HgPbSTe (R3m) by PBE (remark: doubtful: so small a gap may close between the k-points) → calculated band gap 0.06 eV
antimony(III) telluride, ultrathin sheet by r2SCAN → ionization potential 5.13 eV